## α-cristobalite SiO2(101) surface with 4.9 single silanol groups per nm², O atom (in HMgO; bonded to H and Mg; accepting an H bond from O) of the adsorbed product of the step O-Mg(C5H5)* + H2O → O-Mg(OH)* + CpH (earlier: MgCp2 binds at O-H and loses Cp as CpH), coverage 0.61 × 10¹⁴ cm⁻²
HSE06 ΔSCF on r²SCAN+rVV10 geometries results
remark: its lab check passed, but had no case like this; the product may have lower forms
O 1s core-electron binding energy (CEBE) from the adsorbate-free substrate's vacuum level on a scale anchored to one measured line: 536.91 eV
oxygen 1s core-electron binding energy shift (ΔCEBE) from the same level in the substrate: -1.04 eV

## bare α-Al2O3(0001), surface O atom (bonded to 3 Al, and to P of the adsorbate; level with the adsorbate-free surface's top heavy atom; one of 3 alike) beside reacted PCl3 (split into P (on O) and 3 × Cl (on Al)), coverage 0.73 per nm²
HSE06 ΔSCF on r²SCAN+rVV10 geometries results
remark: its lab check passed, but had no case like this; other products may be lower
O 1s core-electron binding energy (CEBE) from the adsorbate-free substrate's vacuum level on a scale anchored to one measured line: 537.27 eV
oxygen 1s core-electron binding energy shift (ΔCEBE) from the same level in the substrate: 2.03 eV

## hydroxylated monoclinic HfO2(-111) surface (2.3 terminal OH/nm², 2.3 bridging OH/nm²), surface O atom (bonded to Hf, and to Hf of the adsorbate; 0.1 Å above the adsorbate-free surface's top heavy atom) beside the adsorbed product of the step O-H* + O-Hf(MeCp)2(OMe)* → (O)2Hf(MeCp)2* + MeOH (earlier: Hf(MeCp)2Me(OMe) binds at O-H and loses Me as CH4), coverage 0.76 × 10¹⁴ cm⁻²
r²SCAN ΔSCF on r²SCAN+rVV10 geometries results
remark: its lab check passed, but had no case like this; the product may have lower forms
O 1s core-electron binding energy (CEBE) from the adsorbate-free substrate's vacuum level on a scale anchored to one measured line: 534.55 eV
oxygen 1s core-electron binding energy shift (ΔCEBE) from the same level in the substrate: -0.66 eV
initial-state component of the O 1s binding energy shift with respect to the substrate line: -0.60 eV
final-state (screening) contribution to the O 1s binding energy shift from the substrate line: -0.06 eV